| Compound | System | Theory | Remark | Result |
|---|---|---|---|---|
| chlorine-terminated Si(111) surface | reaction SiH3(g) + Cl* → SiH3Cl(g) (abstraction by a radical) at a surface Si atom, lateral cell size 1.15 nm² | transition-state theory on r²SCAN+rVV10 | this method missed its lab check on barriers; a barrierless path may exist | log10 of the barrier-crossing rate in s⁻¹ per vacant site from the gas phase at 400 °C and 1 Torr 3.6; log10 of the barrier-crossing rate in s⁻¹ per vacant site from the gas phase at 600 °C and 1 Torr 3.8; log10 of the barrier-crossing rate in s⁻¹ per vacant site from the gas phase at 800 °C and 1 Torr 4.0; log10 of the barrier-crossing rate in s⁻¹ per vacant site from the gas phase at 1000 °C and 1 Torr 4.1 |
| amorphous SiO2 surface with a coverage of 4.1 OH/nm² | etch step (*O)2SiF2 + H(g) → (*O)SiF2• + *OH (H• breaking the Si-O back bond, from the O side; once the site has reacted with 1 HF), site with one Si having initial d(Si–F) = 1.57, 1.58 Å and d(Si–O) = 1.60, 1.61 Å, breaking the 1.61 Å bond, cell area 1.45 nm² | transition-state theory on HSE06-D3(BJ)//r²SCAN+rVV10 | this method missed its lab check on barriers; a lower path may exist; one patch of a glass that a learned potential made; one site of one small amorphous model; semilocal DFT tends to lower or remove radicals' barriers; the surface is metastable, as it has a lower form | log₁₀ of the barrier-crossing rate (s⁻¹ per free site) from the gas phase at 25 °C and 1 Torr -21.2; log₁₀ of the barrier-crossing rate (s⁻¹ per free site) from the gas phase at 250 °C and 1 Torr -9.9; log₁₀ of the barrier-crossing rate (s⁻¹ per free site) from the gas phase at 600 °C and 1 Torr -3.9 |
| Cl-passivated Si(001)-(2×1) | reaction GeCl2(g) + Cl* → GeCl3* (insertion in a surface bond) at a surface Ge atom next to Ge, lateral cell area of 2.36 nm² | transition-state theory on ωB97M-V//r²SCAN+rVV10 with a CCSD(T) cluster correction | not checked against measurements | log10 r (r in s⁻¹ per free site), from the gas phase at 1 Torr and 400 °C -2.9; log10 r (r in s⁻¹ per free site), from the gas phase at 1 Torr and 600 °C -2.0; log10 r (r in s⁻¹ per free site), from the gas phase at 1 Torr and 800 °C -1.3; log10 r (r in s⁻¹ per free site), from the gas phase at 1 Torr and 1000 °C -0.9; log10 k (s⁻¹) for barrier crossing from the adsorbed state, 400 °C 5.8; log10 k (s⁻¹) for barrier crossing from the adsorbed state, 600 °C 7.1 |